CrFe2NaOF8(110) (#62) | r2SCAN+U | ionization energy: 6.7 eV
Zn7MgSe8 (#216) | r2SCAN | magnetic moment: 0.0 μB per atom